DFT results

cubic magnesium oxide (Fm-3m), interstitial Ni (Ni(i)), uncharged; DFT (PBEsol) (remark: rough, as an atom is too loosely held to be harmonic); stretching force constant between nickel and each of its 2 nearest oxygen atoms: 17.5 eV/Å²; stretching force constant between nickel and each of its 2 nearest magnesium atoms: 13.9 eV/Å²; Ni–Mg stretching force constant for the 3rd nearest Mg atom: 4.4 eV/Å²